Computed values

Mo (molybdenum) (space group #229), substrate-free layer, 1.34 nm thick, parallel to the (110) plane, thickness 6 ML, temperature 300 K, current direction [001] by DFT (r2SCAN) (remark: not checked against measurements) => Sharvin conductance per unit width with EF shifted by -0.2 eV 23.1 G₀/nm, Sharvin conductance per unit width with EF shifted by -0.1 eV 23.2 G₀/nm, Sharvin conductance per unit width with EF shifted by +0.1 eV 24.7 G₀/nm, Sharvin conductance per unit width with EF shifted by +0.2 eV 26.4 G₀/nm
NiSi (nickel monosilicide) (space group #62), substrate-free layer, 0.51 nm thick, parallel to the (100) plane, [010] transport at 300 K, 8 atomic layers, two Si-terminated surfaces with an as-cut outer Si–Ni interlayer distance of 0.87 Å by DFT (r2SCAN) (remark: not checked against measurements) => width-normalized ballistic conductance 6.09 G₀/nm, Sharvin conductance per unit area 0.923 ×10¹⁵ S/m², ballistic G/A as a fraction of the bulk value 1.63, fraction of bulk conductivity at the same constant scattering time 1.17
Al3Sc (scandium trialuminide) (space group #221), substrate-free layer, 0.71 nm thick, parallel to the (111) plane, 3 layers of atoms, upper face decorated with ordered fluorine adatoms (3.5 nm⁻²), J ∥ [10-1], T = 300 K by RPBE on rescaled r²SCAN geometries (remark: not checked against measurements) => width-normalized ballistic conductance 2.52 G₀/nm, Sharvin conductance per unit area 0.273 ×10¹⁵ S/m², ballistic G/A as a fraction of the bulk value 0.486, fraction of bulk conductivity at the same constant scattering time 0.269, G_bal/G_bal,clean along the same crystal direction 0.779
Ru (elemental ruthenium) (space group #194), substrate-free layer, 0.21 nm thick, parallel to the (0001) plane, 1-atomic-layer slab, [1-100] transport direction, 300 K by PBEsol on rescaled r²SCAN geometries (remark: not checked against measurements) => Sharvin conductance per unit width with EF shifted by -0.2 eV 10.5 G₀/nm, Sharvin conductance per unit width with EF shifted by -0.1 eV 10.2 G₀/nm, Sharvin conductance per unit width with EF shifted by +0.1 eV 9.87 G₀/nm, Sharvin conductance per unit width with EF shifted by +0.2 eV 9.72 G₀/nm
Ir (iridium) (space group #225), substrate-free layer, 1.09 nm thick, parallel to the (110) plane, 8 layers of atoms, upper face decorated with ordered hydrogen adatoms (9.5 nm⁻²), J ∥ [1-10], T = 300 K by RPBE on rescaled r²SCAN geometries (remark: not checked against measurements) => width-normalized ballistic conductance 22.6 G₀/nm, Sharvin conductance per unit area 1.59 ×10¹⁵ S/m², ballistic G/A as a fraction of the bulk value 0.800, fraction of bulk conductivity at the same constant scattering time 0.535
Ir-Al compound IrAl (space group #221), substrate-free layer, 1.91 nm thick, parallel to the (110) plane, thickness 9 ML, temperature 300 K, current direction [001] by PBEsol + non-self-consistent spin-orbit coupling on rescaled r²SCAN geometries (remark: not checked against measurements) => width-normalized ballistic conductance 11.8 G₀/nm, Sharvin conductance per unit area 0.480 ×10¹⁵ S/m², ballistic G/A as a fraction of the bulk value 1.47, fraction of bulk conductivity at the same constant scattering time 1.23
Cu (copper) (space group #225), substrate-free layer, 0.72 nm thick, parallel to the (100) plane, thickness 4 ML, temperature 300 K, current direction [001] by RPBE on rescaled r²SCAN geometries (remark: not checked against measurements) => Sharvin conductance per unit width with EF shifted by -0.2 eV 9.21 G₀/nm, Sharvin conductance per unit width with EF shifted by -0.1 eV 9.25 G₀/nm, Sharvin conductance per unit width with EF shifted by +0.1 eV 10.5 G₀/nm, Sharvin conductance per unit width with EF shifted by +0.2 eV 10.9 G₀/nm
ZrN (zirconium(III) nitride) (space group #225), substrate-free layer, 1.83 nm thick, parallel to the (100) plane, thickness 8 ML, temperature 300 K, current direction [011] by PBEsol on rescaled r²SCAN geometries (remark: not checked against measurements) => Sharvin conductance per unit width with EF shifted by -0.2 eV 22.8 G₀/nm, Sharvin conductance per unit width with EF shifted by -0.1 eV 23.5 G₀/nm, Sharvin conductance per unit width with EF shifted by +0.1 eV 24.6 G₀/nm, Sharvin conductance per unit width with EF shifted by +0.2 eV 25.9 G₀/nm